Calculated properties

r²SCAN+rVV10 run on alpha-cristobalite SiO2 (101) surface, single silanol coverage 4.9 /nm², reaction O-Mo(NMe2)3* → O-MoH(NMe2)2* + MeN=CH2 (β-hydride elimination; following O-H* + Mo(NMe2)4 → O-Mo(NMe2)3* + HNMe2; the grafted Mo is bonded to one O of the surface), 1.63 nm² cell finished: Bader partial charge of the reacting molybdenum atom at the transition state = 1.97 e, Bader partial charge of the reacting nitrogen atom at the transition state = -1.21 e, Bader partial charge of the reacting carbon atom at the transition state = 0.33 e, Bader partial charge of the reacting hydrogen atom at the transition state = -0.10 e
r²SCAN+rVV10 run on bare α-MoO3(010), ligand transfer O* + CF4 → O-CF3* + F*, which hands F to a top Mo atom (originally bonded to 6 O), 1.29 nm² cell (remark: the slab may be too thin) finished: atomic charge of the reacting Mo atom at the transition state from Bader analysis = 2.84 e, atomic charge of the reacting O atom at the transition state from Bader analysis = -0.80 e, atomic charge of the reacting C atom at the transition state from Bader analysis = 2.58 e, atomic charge of the reacting F atom at the transition state from Bader analysis = -0.66 e
r²SCAN+rVV10 run on bare Mo(110), reaction HfCp(NMe2)3 → Hf(C5H5)(NMe2)2* + NMe2* (HfCp(NMe2)3 = (cyclopentadienyl)tris(dimethylamido)hafnium), 1.12 nm² cell (remark: crowded by its periodic images) finished: atoms-in-molecules (AIM) charge of the reacting Mo atom at the transition state = 0.02 e, atoms-in-molecules (AIM) charge of the reacting Hf atom at the transition state = 1.96 e, atoms-in-molecules (AIM) charge of the reacting N atom at the transition state = -1.20 e
r²SCAN+rVV10 run on bare W(110) slab, reaction Mo(NMe2)4 → Mo(NMe2)3* + NMe2* (Mo(NMe2)4 = tetrakis(dimethylamido)molybdenum) at a full inhibitor layer of aniline (bound by aniline → C6H6N* + ½ H2; 2.0 per nm²), 1.48 nm² cell (remark: its electronic state is in doubt) finished: atoms-in-molecules (AIM) charge of the reacting Mo atom at the transition state = 1.53 e, atoms-in-molecules (AIM) charge of the reacting N atom at the transition state = -1.17 e